Computed values

When N on a lattice site in silicon-I (charge 0, spin 1/2, about C3v symmetry, nucleus: Si with 4 Si at 2.35 to 2.36 Å, 5.83 Å from the atom with the most spin, mean of 3 alike) is calculated with r²SCAN on HSE06 geometries, the spin-up minus spin-down electron count in the atom's Voronoi cell is 0.018 electrons.

We ran HSE06 on a Mg-on-Hf substitution in monoclinic hafnia (charge -1, spin 1/2, about C1 symmetry, nucleus: Hf with 7 O at 2.04 to 2.23 Å, 2.23 Å from the atom with the most spin) (remark: this charge is never the stable one) and found that its spin-up minus spin-down electron count in the atom's Voronoi cell is -0.011 electrons, its local p-channel spin population (PAW-sphere projection) is -0.001 electrons and its d-orbital spin population in the atom's PAW sphere is -0.011 electrons.

When a N-on-C substitution neighboring H at an interstitial site in 4H-silicon carbide (4H polytype, charge +1, spin 1/2, on the quasi-cubic site of C, about Cs symmetry, nucleus: Si with 4 C at 1.87 to 1.89 Å, 2.46 Å from the atom with the most spin) is calculated with HSE06 (remark: this charge is never the stable one), the spin-up minus spin-down electron count in the atom's Voronoi cell is 0.006 electrons, the s-projected spin magnetization within the atom's PAW sphere is 0.003 electrons, the local p-channel spin population (PAW-sphere projection) is 0.003 electrons and the d-orbital spin population in the atom's PAW sphere is -0.001 electrons.

We ran r²SCAN on HSE06 geometries on Ti on Si's site in beta-Si3N4 (P63/m) (charge -1, spin 1/2, about Cs symmetry, nucleus: Si with 4 N at 1.67 to 1.74 Å, 3.13 Å from the atom with the most spin) and found that its spin-up minus spin-down electron count in the atom's Voronoi cell is 0.004 electrons.